{"compound": "InMe3 adsorbed on hydroxylated monoclinic HfO2(-111), with 2.3 terminal OH, 2.3 bridging OH and 2.3 H2O per nm²", "system": "not dissociated, surface concentration 0.76E14 cm-2", "method": "r2SCAN+rVV10", "remark": "a bond of the surface opens", "shortest bond from adsorbate In to surface O [Å]": 2.27, "largest In-C bond length change, adsorbed minus free molecule [Å]": 0.050}
{"compound": "amorphous In-Ga oxide (In:Ga = 3:1)", "system": "Ga atom (bonded to 4 O at 1.83 to 1.91 Å), defect-free, quenched sample 1", "method": "r2SCAN with semicore states", "remark": "such values missed their lab check; a learned potential made the glass", "⁷¹Ga QCC (C_Q) [MHz]": 14.8}
{"compound": "amorphous SiO2", "system": "reaction Si-O + H2O → Si-OH + H-O of one molecule with one Si-O bond, mean over 3 typical bonds", "method": "rev-vdW-DF2 on r2SCAN+rVV10 geometries", "remark": "the same calculation in r2SCAN+rVV10 missed its lab check on reaction energies; a learned potential made the glass", "reaction energy ΔE referenced to the isolated molecule and the bare glass, negative if favorable [eV]": 0.52}
{"compound": "amorphous mixed oxide of indium, gallium and zinc in the atomic proportions 4:2:3", "system": "O atom (bonded to 3 In at 2.09 to 2.12 Å), pristine structure from quench run 1", "method": "LAK on r2SCAN geometries", "remark": "such values missed their lab check; a learned potential made the glass; the sign means little, as η is near 1", "¹⁷O C_Q [MHz]": -3.83}
{"compound": "AlMe2Cl adsorbed on bare Si(111), with adatoms and rest atoms (2×2)", "system": "not dissociated, surface concentration 0.65E14 cm-2", "method": "HSE06-D3//r2SCAN+rVV10", "remark": "the same calculation in r2SCAN+rVV10 missed its lab check; partly dissociated, with a bond stretched by over 18%; at best metastable, as a reacted form is lower in r2SCAN+rVV10", "adsorption energy relative to ½ [AlMe2Cl]2 [eV]": -1.06}
{"compound": "adsorbate-free W (110) facet", "system": "C atom (in C8H22MoN4; bonded to 2 H and N, and to 3 W of the surface; one of 2 alike) of reacted Mo(NMe2)4 (split into C8H22MoN4 (on W) and 2 × H (on W)), θ = 0.88 nm⁻²", "method": "PBEsol ΔSCF on r2SCAN+rVV10 geometries", "remark": "its lab check passed, but had no case like this; other products may be lower", "Fermi-referenced C 1s XPS binding energy calibrated to a single measured peak [eV]": 285.22}
{"compound": "F on O's site in a stack of amorphous Ta2O5 between TiN(001) electrodes", "system": "2.0 Å from the electrode's outer plane at interface 1, at a site bonded to 2 Ta + 1 Ti, 8.6×10¹³ per cm²", "method": "GGA-PBEsol", "remark": "one site in one model; includes another atom's leaving its site", "defect-to-electrode electron transfer (Bader charge analysis)": 0.38, "net atomic charge of F from Bader analysis [e]": -0.77}
{"compound": "the gas-phase dissociative electron attachment e⁻ + HNEt2 → CH3CHNHCH2CH3⁻ + H", "system": "parent molecule: diethylamine", "method": "CCSD(T)//ωB97X-D3(BJ)", "remark": "not checked against measurements", "thermodynamic threshold energy at 0 K [eV]": 4.20}
{"compound": "two-atom system of uncharged Na and Hg in free space", "system": "head-on approach along the lowest potential curve found, at the stated c.m. energy", "method": "scalar-relativistic Hartree-Fock", "remark": "not checked against measurements", "distance of closest approach at 1 eV [Å]": 2.401, "distance of closest approach at 3 eV [Å]": 2.023, "distance of closest approach at 10 eV [Å]": 1.638, "distance of closest approach at 30 eV [Å]": 1.334, "distance of closest approach at 100 eV [Å]": 1.035, "distance of closest approach at 300 eV [Å]": 0.781}
{"compound": "substitutional In on the B site (In_B) in freestanding monolayer h-BN", "method": "HSE06", "remark": "such values missed their lab check", "acceptor ionization energy (-1/0) [eV]": 3.11, "(0/-1) charge transition level relative to the vacuum level [eV]": -3.45}
{"compound": "clean C54 TiSi2(001) surface", "system": "Si atom (in Cl2Si2; bonded to Cl and Si, and to 2 Si and 2 Ti of the surface; one of 2 alike) of reacted Si2Cl6 (split into Cl2Si2 (on Si and Ti), 3 × Cl (on Ti) and Cl (on Si and Ti)), θ = 0.64 nm⁻²", "method": "PBEsol ΔSCF on r2SCAN+rVV10 geometries", "remark": "not checked against measurements; the thin slab distorts; the surface is metastable, as it has a lower form; other products may be lower", "Si 2p3/2 core-level shift (CLS) referenced to Si with 3 Cl and one Si as neighbors in the free Si2Cl6 molecule, with the surface's pre-adsorption work function added [eV]": -5.29}
{"compound": "glassy HfOF2", "system": "reaction Hf(CH3)2* + 2 F* → Hf vacancy + HfF2(CH3)2(g) at a top Hf atom (originally bonded to 6 F), lateral cell area of 1.39 nm²", "method": "rev-vdW-DF2//r2SCAN+rVV10", "remark": "not checked against measurements; one site of one small amorphous model", "energy change on desorption of the etch product [eV]": 1.80}
{"compound": "a-InGaZnO4 functionalized with OH at 6.9 groups/nm²", "system": "F atom (bonded to Zn and Ga of the surface) of reacted NF3 (split into FNO (with O from the slab, with no bond to the surface), F (on Ga and Zn) and F (on Ga)), θ = 0.86 nm⁻²", "method": "HSE06 ΔSCF on r2SCAN+rVV10 geometries", "remark": "its lab check passed, but had no case like this; one small patch, and a learned potential made the glass; the surface is metastable, as it has a lower form; other products may be lower", "binding energy E_b of the fluorine 1s level with respect to the vacuum level of the surface without adsorbates (calibrated to one measured line) [eV]": 689.83}
{"compound": "clean strained-Si (001) surface (2×1, +1.5% in-plane strain)", "system": "reaction Al (adatom) + Si (top layer) → Al (top layer) + Si (adatom) (an adatom's exchange into the top layer), 2.44 nm² slab cell", "method": "transition-state theory on RPBE//r2SCAN+rVV10", "remark": "not checked against measurements; a bare dimer is flat rather than buckled in some state; a higher saddle may lie on the way; its electronic state is in doubt; on this stretched face a flat dimer may be lower", "log10(k/s⁻¹) at 400 °C": 4.1, "log10(k/s⁻¹) at 600 °C": 6.1, "log10(k/s⁻¹) at 800 °C": 7.4, "log10(k/s⁻¹) at 1000 °C": 8.2}
{"compound": "porous organosilicate glass (SiCOH) with two methyl groups to three Si (modelled as Si27C18O45H54)", "system": "one NH3 molecule, at one cell's bottleneck, centred 1.75 Å from the nearest atom of the undisturbed glass, closest contact H to H 2.25 Å", "method": "transition-state theory on r2SCAN+rVV10", "remark": "not checked against measurements; the glass is a bond-switching model; one of the path's saddles is unconfirmed, so the barrier may be too low; uncertain by an order of magnitude or more; a real film may be far more permeable", "log₁₀ gas permeability in mol·m/(m²·s·Pa), that cell, dilute limit, 25 °C": -11.8, "log₁₀ gas permeability in mol·m/(m²·s·Pa), that cell, dilute limit, 200 °C": -12.3, "log₁₀ gas permeability in mol·m/(m²·s·Pa), that cell, dilute limit, 400 °C": -12.5}
{"compound": "gaseous GeCl2(NH2)", "system": "name: amidodichlorogermanium", "method": "PBE0-D3(BJ)//ωB97X-D3(BJ)", "remark": "not checked against measurements", "vertical ionisation energy (VIE) [eV]": 8.78, "adiabatic ionization energy [eV]": 7.72, "vertical electron affinity EA_v [eV]": 1.99, "adiabatic electron affinity (EA_a) [eV]": 2.98, "vertical detachment energy of the anion [eV]": 3.87}
{"compound": "Bi_1 on Co(0001)", "method": "r2SCAN+rVV10", "remark": "this method missed its lab check on barriers; the program warned about an electronic state", "E_d (hopping, easiest direction) [eV]": 0.057}
{"compound": "wurtzite GaN with Zn on 2.08% of the cation sites and O on 2.08% of the anion sites", "system": "stress-free, one quasi-random Ga47ZnN47O cell", "method": "r2SCAN+rVV10", "mean in-plane Born effective charge of Ga (plane normal to c) [e]": 2.64, "mean BEC of Ga along c [e]": 2.77, "mean in-plane Born effective charge of Zn (plane normal to c) [e]": 1.89, "mean BEC of Zn along c [e]": 2.08, "mean in-plane Born effective charge of N (plane normal to c) [e]": -2.62, "mean BEC of N along c [e]": -2.75}
{"compound": "the reaction BH3* → BH2* + H* on Mo(110) precovered with 8.9 Cl per nm²", "system": "1.12 nm² cell", "method": "optB88-vdW//rev-vdW-DF2", "remark": "the same calculation in rev-vdW-DF2 missed its lab check on clean surfaces' barriers; the layer rearranges into a higher form than its reference, and a lower one may exist", "activation energy from the adsorbed reactant [eV]": 0.35, "reverse activation barrier from the separately adsorbed products [eV]": 0.54}
{"compound": "wurtzite gallium nitride", "space_group": "P6_3mc", "system": "point defect Mo_i, net magnetization 0 μB (q = +4), 1 μB (q = +3), metastable geometry for q = +3", "method": "HISS", "remark": "a lower electronic state was found; an unsure charge correction; this method missed its lab check", "E(+3/+4) - E_VBM [eV]": 1.25, "E_CBM - E(+3/+4) [eV]": 2.80}
{"compound": "w-aluminum nitride", "system": "point defect N_Al, charge -1, spin 1/2, about Cs symmetry, nucleus: Al with 4 N at 1.86 to 1.90 Å, 5.4 Å from the atom with the most spin, mean of 2 alike", "method": "HSE06", "remark": "the isotropic part lacks core polarization", "smallest-magnitude principal component of A(²⁷Al) [MHz]": 1.67, "²⁷Al principal hyperfine constant A_ii (middle in magnitude) [MHz]": 1.79, "largest-magnitude principal value of the ²⁷Al hyperfine tensor [MHz]": 2.36}
{"compound": "Ga–As bond cleavage in Ga(OH)2(H2O)-AsH2 (a cluster model of GaAs) by H3PO4 in aqueous solution", "system": "6 additional explicit waters, etchant concentration 1 mol/L, via initial coordination of the entering group to the metal", "method": "PBE0-D3(BJ)/SMD//B3LYP-D4", "remark": "this method missed its lab check; a structure keeps a stray imaginary mode; includes the metal's uptake of water; the metal may hold too few waters", "Gibbs free energy of the product complex relative to the separated reactants at 25 °C [kJ/mol]": -25.7}
{"compound": "gas-phase dissociative ionization e⁻ + MoCpH → MoH⁺ + Cp + 2 e⁻", "method": "CCSD(T)//ωB97X-D3(BJ)", "remark": "not checked against measurements; a large triples correction; a ground state's spin is unsure", "thermodynamic threshold energy at 0 K [eV]": 10.89}
{"compound": "gas-phase reaction B(NiPr2)3 → B(NHiPr)(NiPr2)2 + propene", "method": "ωB97M-V//PBE0-D3(BJ)", "remark": "not checked against measurements", "ΔH‡ (298 K), one step [kJ/mol]": 287.4, "Gibbs activation energy of the one-step reaction at 298 K and 1 bar [kJ/mol]": 283, "Gibbs activation energy of the one-step reaction at 500 K and 1 bar [kJ/mol]": 280, "Gibbs activation energy of the one-step reaction at 700 K and 1 bar [kJ/mol]": 277}
{"compound": "the gas-phase dissociative electron attachment e⁻ + CoO → Co⁻ + O", "method": "PBE0-D3(BJ)//ωB97X-D3(BJ)", "remark": "not checked against measurements", "thermodynamic threshold energy at 0 K [eV]": 3.03}
{"compound": "cation-deficient wurtzite Al0.75Sc0.25N with 4.17% of cation sites vacant to compensate O on 12.5% of anion sites", "system": "relaxed lattice parameters and positions (zero stress), one Al34Sc12N42O6 SQS, no configurational averaging", "method": "LDA", "remark": "the same calculation in r2SCAN+rVV10 missed its lab check", "kt² [%]": 17.2}
{"compound": "bare (0001) face of ruthenium", "system": "reaction [CHO2]* + HfCl4 → Cl* + [CHO2]HfCl3* at a full inhibitor layer of HCOOH (bound by HCOOH → CHO2* + ½ H2; 7.6 per nm²), less one molecule per cell,, A = 1.57 nm², P = 10 Pa", "method": "transition-state theory on rev-vdW-DF2//r2SCAN+rVV10", "remark": "not checked against measurements; with estimated vibrations", "Arrhenius activation energy of the reaction from the adsorbed state at 250 °C [eV]": 0.35, "log10[k(250 °C)/s⁻¹] for the adsorbed precursor state reacting": 9.7, "log k_b (base 10, backward reaction, s⁻¹) at 250 °C": 12.5, "log10 of the one-way (forward) rate per site in s⁻¹ at 250 °C, with no reverse reaction": 4.1}
{"compound": "molecular N2 trapped interstitially in an amorphous In/Ga/Zn oxide, In:Ga:Zn = 1:1:2", "system": "for E_F at the CB minimum and a reservoir of N2 gas, at the edge of a void where it settles at charge 0 as undissociated N2, one N having zero metal coordination and its partner attached to In at 2.57 Å", "method": "DD-PBE0", "remark": "a learned potential made the glass; not checked against measurements; without dispersion; one site in one model", "E_f (q = 0) [eV]": 1.22}
{"compound": "B3-type Al0.75Sc0.25N with Lu at 12.5% cation-site occupancy", "system": "relaxed lattice parameters and positions (zero stress), one Al30Sc12Lu6N48 SQS, no configurational averaging", "method": "GGA-PBEsol", "remark": "not checked against measurements", "energy referenced to the wurtzite polymorph [meV per formula unit]": 115.9}
{"compound": "gas-phase dipolar dissociation e⁻ + MoCl(CO)4 → MoCl(CO)3⁻ + CO⁺ + e⁻", "method": "PBE0-D3(BJ)//ωB97X-D3(BJ)", "remark": "not checked against measurements", "thermodynamic threshold energy at 0 K [eV]": 11.66}
{"compound": "boron solute at the Σ11[1-10](113) symmetrical tilt grain boundary in face-centered cubic rhodium", "system": "most stable solute configuration, Γ = 1/0.84 atoms/nm²", "method": "r²SCAN", "shortest B-Rh distance from the solute [Å]": 2.09, "Bader charge on the B solute atom [e]": 0.21, "Voronoi volume of the B solute [Å3]": 8.9}
{"compound": "β-silicon nitride", "system": "point defect Rh_i, lowest-energy configuration for each charge state", "method": "HSE06", "remark": "not checked against measurements", "relaxation volume for q = +1, E_F at the VBM [Å3]": 2.9, "relaxation volume in charge state +1 with the Fermi level at the conduction band minimum [Å3]": 5.1}